formula  space group  theory  remark  energy of mixing from WO3 and WS3 in the P6/mmm structure [meV/atom]
hexagonal WS₂O  #191  HSE06  doubtful: the cell and its end members may not have kept one structure  3.758